First-principles data

Within r2SCAN, BaAlSn3 (I4mm) is found to have an interband part of Im ε(ω) at a photon energy of 3 eV of 18 and an interband part of Im ε(ω) at a photon energy of 5 eV of 5.2. Within r2SCAN, Ca$_2$PdCu$_2$ (Immm) is found to have an interband part of Im ε(ω) at a photon energy of 0.5 eV of 34, an interband part of Im ε(ω) at a photon energy of 0.75 eV of 34, an interband part of Im ε(ω) at a photon energy of 1 eV of 24, an interband part of Im ε(ω) at a photon energy of 1.25 eV of 20, an interband part of Im ε(ω) at a photon energy of 1.5 eV of 14 and an interband part of Im ε(ω) at a photon energy of 2 eV of 7.9. Within r2SCAN, BaAuZn$_2$Al (Imm2) is found to have an interband part of Im ε(ω) at a photon energy of 0.5 eV of 51, an interband part of Im ε(ω) at a photon energy of 0.75 eV of 34, an interband part of Im ε(ω) at a photon energy of 1 eV of 38, an interband part of Im ε(ω) at a photon energy of 1.25 eV of 35, an interband part of Im ε(ω) at a photon energy of 1.5 eV of 30 and an interband part of Im ε(ω) at a photon energy of 2 eV of 19. Within r2SCAN, Y$_6$P$_2$TeSe$_3$ (C2/m) is found to have an interband part of Im ε(ω) at a photon energy of 0.5 eV of 42, an interband part of Im ε(ω) at a photon energy of 0.75 eV of 48, an interband part of Im ε(ω) at a photon energy of 1 eV of 20, an interband part of Im ε(ω) at a photon energy of 1.25 eV of 8.5, an interband part of Im ε(ω) at a photon energy of 1.5 eV of 5.2 and an interband part of Im ε(ω) at a photon energy of 2 eV of 2.8.